First-principles data

1. Sc-Cu compound Sc₃Cu₄ (space group I4/mmm): BLYP calculated band-gap energy 0.00 eV
2. Hg5Se3Te2 (space group Imm2), at 4 GPa: PBEsol calculated band-gap energy 0.00 eV
3. C₈H₉NSe (space group P1̄), 1 GPa: rVV10 calculated band-gap energy 1.81 eV
4. InGa3Al3As7 (space group R3m): PBEsol calculated band-gap energy 0.35 eV